With WC, we obtain for Ba₄GaGe₇ [No. 187] (remark: doubtful: the cell and its end members may not have kept one structure) an enthalpy of mixing ΔH_mix from the P6/mmm end members BaGa₂ and BaGe₂ of -11.63 meV atom⁻¹.